Simulation summary

* monoclinic BaAlB4O8(OH)·H2O (C2/c, no. 15): r2SCAN shifted to the HSE06 gap long-wavelength limit of the optical refractive index n_∞ 1.58, optical dielectric constant 2.49, real part of the complex refractive index at 589 nm 1.59, double refraction at long wavelengths 0.052, birefringence Δn at 589 nm 0.054, Abbe coefficient 79
* orthorhombic YAgPuS4 (Imma, no. 74): r2SCAN+rVV10 shifted to the HSE06 gap long-wavelength limit of the optical refractive index n_∞ 2.60, optical dielectric constant 6.76, real part of the complex refractive index at 589 nm 3.27, double refraction at long wavelengths 0.178, birefringence Δn at 589 nm 0.945, energy at which direct absorption first reaches 1 per micrometre 1.66 eV
* trigonal KCaNpCl6 (P-31c, no. 163): r2SCAN+rVV10 shifted to the HSE06 gap long-wavelength limit of the optical refractive index n_∞ 1.63, optical dielectric constant 2.65, real part of the complex refractive index at 589 nm 1.65, double refraction at long wavelengths 0.041, birefringence Δn at 589 nm 0.046, Abbe coefficient 44
* C5H9N2O8Y (C2221): r2SCAN+rVV10 shifted to the HSE06 gap long-wavelength limit of the optical refractive index n_∞ 1.59, optical dielectric constant 2.52, real part of the complex refractive index at 589 nm 1.60, double refraction at long wavelengths 0.060, birefringence Δn at 589 nm 0.062, Abbe coefficient 51
* tetragonal yttrium oxytungstate (Y2WO6) (P42/mnm, no. 136): r2SCAN shifted to the HSE06 gap long-wavelength limit of the optical refractive index n_∞ 2.09, optical dielectric constant 4.35, real part of the complex refractive index at 589 nm 2.15, double refraction at long wavelengths 0.060, birefringence Δn at 589 nm 0.059, Abbe coefficient 25
* trigonal Ba2Co2F11 (P32, no. 145): r2SCAN+U shifted to the HSE06 gap long-wavelength limit of the optical refractive index n_∞ 1.57, optical dielectric constant 2.46, real part of the complex refractive index at 589 nm 1.60, double refraction at long wavelengths 0.046, birefringence Δn at 589 nm 0.056, Abbe coefficient 29
* trigonal K3Mg2CdCl9 (P-3m1, no. 164): r2SCAN+rVV10 shifted to the HSE06 gap long-wavelength limit of the optical refractive index n_∞ 1.68, optical dielectric constant 2.83, real part of the complex refractive index at 589 nm 1.70, double refraction at long wavelengths 0.001, birefringence Δn at 589 nm 0.001, Abbe coefficient 45
* trigonal Cs3TlHg2Br8 (P-3m1, no. 164): r2SCAN+rVV10 shifted to the HSE06 gap long-wavelength limit of the optical refractive index n_∞ 1.93, optical dielectric constant 3.73, real part of the complex refractive index at 589 nm 2.06, double refraction at long wavelengths 0.114, birefringence Δn at 589 nm 0.117, energy at which direct absorption first reaches 1 per micrometre 3.05 eV
* hexagonal aluminium selenite (Al2(SeO3)3) (P63/m, no. 176): r2SCAN shifted to the HSE06 gap long-wavelength limit of the optical refractive index n_∞ 1.79, optical dielectric constant 3.20, real part of the complex refractive index at 589 nm 1.81, double refraction at long wavelengths 0.094, birefringence Δn at 589 nm 0.097, Abbe coefficient 44
* monoclinic C4H6CdO2S4 (C2/c, no. 15): r2SCAN+rVV10 shifted to the HSE06 gap long-wavelength limit of the optical refractive index n_∞ 2.00, optical dielectric constant 4.01, real part of the complex refractive index at 589 nm 2.08, double refraction at long wavelengths 0.191, birefringence Δn at 589 nm 0.224, Abbe coefficient 17
* monoclinic Cs3KAu2As2 (Pm, no. 6): r2SCAN+rVV10 shifted to the HSE06 gap long-wavelength limit of the optical refractive index n_∞ 2.64, optical dielectric constant 6.99, real part of the complex refractive index at 589 nm 3.32, double refraction at long wavelengths 0.460, birefringence Δn at 589 nm 1.049, energy at which direct absorption first reaches 1 per micrometre 1.59 eV
* rhombohedral scandium(III) bromide (ScBr3) (R-3, no. 148): r2SCAN+rVV10 shifted to the HSE06 gap long-wavelength limit of the optical refractive index n_∞ 1.99, optical dielectric constant 3.97, real part of the complex refractive index at 589 nm 2.06, double refraction at long wavelengths 0.042, birefringence Δn at 589 nm 0.051, Abbe coefficient 19